DFT results

| Compound | System | Theory | Nearest-neighbour distance dNN of Mg (neighbour: O), charge +1 [Å] | Mg dopant offset from the lattice site at q = +1 [Å] |
|---|---|---|---|---|
| ferroelectric SrBi₂Ta₂O₉ | Mg substitutional on Bi (Mg_Bi) | r2SCAN | 1.98 | 0.48 |